Compound & Symmetry & System & Functional & Remark & Result \\
\hline
InCu2Ca & Pmma & (001) face, thickness t = 7.2 Å & HSE06 hybrid DFT & - & density of states within about 0.2 eV of the Fermi level 0.518 states/eV per atom \\
ThOPo & P4/nmm & two-dimensional (2D) nanosheet, 1L & rVV10 & - & cleavage energy 0.46 J/m2 \\
Sn3InIr2Ca2 & Cm & (010) face, thickness t = 8.7 Å & GGA-PBEsol & - & density of states within about 0.2 eV of the Fermi level 0.554 states/eV per atom \\
RuSbS & P21 & - & PET-OMAD-S (machine-learned potential) & - & bulk modulus 136 GPa \\
Sn3Bi6Sb2As & C2/m & - & DFT-LDA & doubtful: it includes the strain energy of another functional's geometry & energy of mixing from SnBi2Sb and SnBi2As in the R-3m structure 3.976 meV/atom \\
CoTiSi4 & R-3m & Al dopant on a Si site (6-fold site), 1 in every 16 substituted & PET-OMat-S (machine-learned potential) & - & substitution energy -0.07 eV \\
Mo2WTa & P4/mmm & neutral Ta-on-W antisite, 32-atom supercell, elemental reference states & r2SCAN-L & doubtful: it includes the strain energy of another functional's geometry & formation energy -0.30 eV \\
ordered PbS0.625Se0.375 & Cm & - & AM05 & doubtful: it includes the strain energy of another functional's geometry & formation energy -0.51 eV/atom \\